formula & symmetry & system & expt. & theory & formation energy [eV per atom] \\
\hline
Ce-Ni-Sn compound Ce₃Ni₂Sn₇ & Cmmm, no. 65 & - & - & DFT (r2SCAN) & -0.61 \\
Nb-Mo compound Nb₃Mo & Fm-3m, no. 225 & - & - & DFT (r2SCAN) & -0.05 \\
Pa-Pt-Al compound PaPt₂Al & P6₃/mmc, no. 194 & - & - & DFT (r2SCAN) & -1.11 \\
Gd-Ni-Ga compound GdNiGa₂ & Cmmm, no. 65 & - & - & DFT (r2SCAN) & -0.67 \\
U-Pt compound UPt₈ & I4/mmm, no. 139 & - & - & r²SCAN+rVV10 & -0.43 \\
CsSmW2O8 & C2/c & - & - & DFT (r2SCAN) & -2.75 \\
CdSc2S4 & Fd-3m & - & - & DFT (r2SCAN) & -1.82 \\
Zr₄WMo₇O₃₂ (zirconium tungsten molybdenum oxide) & P1, no. 1 & - & - & r²SCANh & -2.53 \\
BaCdSb₂ (barium cadmium antimonide) & Pnma, no. 62 & - & - & r²SCAN+rVV10 & -0.78 \\
TmTaO₄ (thulium orthotantalate) & P2/c, no. 13 & - & - & DFT (r2SCAN) & -3.61 \\
ordered Ta₀.₂₅Nb₀.₇₅Te₂ & P-6m2, no. 187 & - & - & r²SCAN+rVV10 & -0.51 \\
cobalt(II) aluminate spinel & - & - & formation enthalpy = -1947 kJ/mol (298 K) & DFT (r2SCAN) & -2.72 \\
Sr-Ca-Sn compound SrCaSn & Pnma, no. 62 & - & - & r²SCAN+rVV10 & -0.82 \\
Cu-Al compound Cu₅Al₃ & Cmmm, no. 65 & - & - & DFT (r2SCAN) & -0.22 \\
Hf-Ag-Zn compound Hf₄AgZn & P4/mmm, no. 123 & - & - & DFT (r2SCAN) & -0.15 \\
YCrTeO6 & P-31c & - & - & r²SCAN+U & -2.41 \\
HoGaO₃ (holmium gallium oxide) & Pnma, no. 62 & - & - & r²SCAN+U & -3.13 \\
Zr₃₃Te₃₁ (zirconium telluride) & Cm, no. 8 & non-spin-polarized & - & DFT (r2SCAN) & -0.94 \\
Li3CuO2 & Ibam & - & - & DFT (r2SCAN) & -1.62 \\
KMg4Al9Si9O36 & P1 & - & - & DFT (r2SCAN) & -3.12 \\
SrRh₂SnSb (strontium rhodium tin antimonide) & P4/nmm, no. 129 & - & - & DFT (r2SCAN) & -0.75 \\
Ba₂NdTaO₆ (barium neodymium tantalum oxide) & Fm-3m, no. 225 & - & - & DFT (r2SCAN) & -3.36 \\
Co-Ir compound Co₃Ir₂ & C2/m, no. 12 & - & - & DFT (r2SCAN) & 0.07 \\
Y₆GaSe₂S₃ & C2/m, no. 12 & - & - & r²SCAN+rVV10 & -1.99 \\
alpha-BaZn₂As₂ & - & - & - & DFT (r2SCAN) & -0.84 \\
Hg₃GeO₄ & P1, no. 1 & - & - & DFT (r2SCAN) & -0.86 \\
ThB12 & Fm-3m & - & - & DFT (r2SCAN) & -0.26 \\
Sc₂Si (scandium silicide) & I4/mcm, no. 140 & - & - & DFT (r2SCAN) & -0.60 \\
KBa₄Sb₃O & I4/mcm, no. 140 & - & - & r²SCAN+rVV10 & -1.58 \\
W-Pd compound WPd₃ & I4/mmm, no. 139 & - & - & DFT (r2SCAN) & 0.01 \\
half-Heusler MnPtSb & - & - & - & DFT (r2SCAN) & -0.61 \\
melilite-type Ca₂MgGe₂O₇ & - & - & - & DFT (r2SCAN) & -2.57 \\